Simulation summary

| compound | case | functional | remark | passivation reaction energy (negative if exothermic) exchanging atoms with rhombohedral Sb and Si (Fermi level at mid-gap of amorphous Si3N4) [eV] |
|---|---|---|---|---|
| near-interface Sb_Si defect on a Si DB site (three N neighbors) in the SiO2/Si3N4 stack | 6.8 Å from interface 1 on the amorphous Si3N4 side | HISS | one site in one model; not checked against measurements | 3.45 |